With PBEsol ΔSCF on r2SCAN geometries, we obtain for a Mo atom (bonded to 1 O at 2.07 Å and 9 Mo at 2.57 to 3.18 Å; in the electrode's outer plane) in a stack of monoclinic HfO2(010) between Mo(110) electrodes (remark: atoms' shifts narrowly missed their lab check; one small model of the interface) a Fermi-level-referenced Mo 3d5/2 binding energy (calibrated with one measured line) of 228.24 eV, a Mo 3d core-level shift relative to the mean binding energy inside the electrode of 0.05 eV, a Mo 3d XPS shift (initial-state part, referenced to the average peak position inside the electrode) of 0.19 eV and a final-state relaxation contribution to the Mo 3d binding-energy shift with respect to the average line inside the electrode of -0.14 eV.

Calculations on an isolated pair of neutral W and Au atoms (lowest electronic state found, head-on collision, by centre-of-mass energy) with scalar-relativistic ωB97M-V (remark: not checked against measurements) yield a turning-point distance for a collision energy of 1000 eV of 0.774 Å and a turning-point distance for a collision energy of 3000 eV of 0.586 Å.

With HSE06, we obtain for iron in an interstitial position in sapphire (Al2O3) (charge +1, spin 3/2, about Ci symmetry, nucleus: Al with 6 O at 1.84 to 1.98 Å, 3.68 Å from the atom with the most spin, mean of 2 alike) (remark: the isotropic part lacks core polarization) a smallest-magnitude principal component of A(²⁷Al) of 2.09 MHz, a ²⁷Al principal hyperfine constant A_ii (middle in magnitude) of 2.23 MHz and an aluminum-27 A-tensor principal value with the largest magnitude of 3.73 MHz.

With DD-PBE0, we obtain for a-InGaZnO (In:Ga:Zn = 2:2:1) with one O atom replaced by F (4-fold O site, pre-defect In–O distances 2.10/2.11/2.16/2.65 Å) (remark: a learned potential made the glass; not checked against measurements; one site in one model; includes a lasting rearrangement of the glass) a trap depth E_c − E_t (+/-) of 0.04 eV.

With harmonic transition-state theory on rev-vdW-DF2, we obtain for dissociation of adsorbed SiCl2N(CH3)2 into SiClN(CH3)2* and Cl* on Si-terminated NiSi2(111) (remark: this method missed its lab check on barriers) a base-10 logarithm of the forward reaction rate constant in s⁻¹ at 200 °C of 5.5, a base-10 logarithm of the forward reaction rate constant in s⁻¹ at 300 °C of 6.5, a base-10 logarithm of the forward reaction rate constant in s⁻¹ at 400 °C of 7.2 and a log10 of the site-normalized backward rate constant in s⁻¹ at unit coverages, 300 °C of 4.5.

With a collision-limit estimate on ωB97M(2)//PBE0-D3(BJ), we obtain for the gas-phase reaction RhCp(CO)(PH3) → RhCp(CO) + PH3 (remark: not checked against measurements; a ground state's spin is unsure) a maximum possible log10 k∞ at 200 °C, k∞ in s⁻¹ of -5.5, a maximum possible log10 k∞ at 300 °C, k∞ in s⁻¹ of -1.4 and a maximum possible log10 k∞ at 400 °C, k∞ in s⁻¹ of 1.5.

With r2SCAN, we obtain for HfNiGe (space group Pnma, #62) (r2SCAN-optimized geometry with lattice parameters b < a < c) a ⟨v_F⟩ of 2.99 ×10⁵ m/s.

Calculations on the gas-phase reaction SiH3(hmds) → SiH3 + hmds (hmds: bis(trimethylsilyl)amido) with PBE0-D3(BJ) (remark: not checked against measurements) yield a ΔH_diss(298 K) of the bond of 430.7 kJ mol⁻¹ and a reaction entropy at 298 K and 1 bar of 189 J/(mol K).